InSbS in #12 by PET-OMat-S+D3(BJ) (machine-learned potential) (remark: without LO-TO splitting) → highest Γ-point phonon frequency 269 1/cm
Pd8CuGe2 in Immm by GGA-PBEsol (remark: without LO-TO splitting) → highest Γ-point phonon frequency 220 1/cm
CoNbGe2 in P4/nmm by GGA-PBEsol (remark: without LO-TO splitting) → highest Γ-point phonon frequency 318 1/cm
Ni3Pd2Co2 in #44 by EAM (force field) (remark: without LO-TO splitting) → highest Γ-point phonon frequency 273 1/cm
VTlCs2Se4 in #121 by PET-OMAD-S+D3(BJ) (machine-learned potential) (remark: without LO-TO splitting) → highest Γ-point phonon frequency 384 1/cm
AlGaSb2 in #122 by GGA-PBEsol (remark: without LO-TO splitting) → highest Γ-point phonon frequency 313 1/cm
Hf2Pt2InSb in I-42d by GGA-PBEsol (remark: without LO-TO splitting) → highest Γ-point phonon frequency 191 1/cm
CrRaS2 in #129 by GGA-PBEsol (remark: without LO-TO splitting) → highest Γ-point phonon frequency 320 1/cm
MoTi4C4 in #87 by MACE-MPA-0 (machine-learned potential) (remark: without LO-TO splitting) → highest Γ-point phonon frequency 688 1/cm
Hf2Ta3Si4 in P21/c by GGA-PBEsol (remark: without LO-TO splitting) → highest Γ-point phonon frequency 468 1/cm
AlMoN2 in #156 by SevenNet-l3i5 (machine-learned potential) (remark: without LO-TO splitting) → highest Γ-point phonon frequency 732 1/cm
Al3PdTa2 in #194 by PET-OMAD-S (machine-learned potential) (remark: without LO-TO splitting) → highest Γ-point phonon frequency 520 1/cm
GaCu4Y5 in #123 by GGA-PBEsol (remark: without LO-TO splitting) → highest Γ-point phonon frequency 172 1/cm
Ac2MgO4 in #139 by GGA-PBEsol (remark: without LO-TO splitting) → highest Γ-point phonon frequency 667 1/cm
LaAu2ZnAl in I-4m2 by GGA-PBEsol (remark: without LO-TO splitting) → highest Γ-point phonon frequency 254 1/cm
InSc2Y3N6 in #65 by SevenNet-0 (machine-learned potential) (remark: without LO-TO splitting) → highest Γ-point phonon frequency 536 1/cm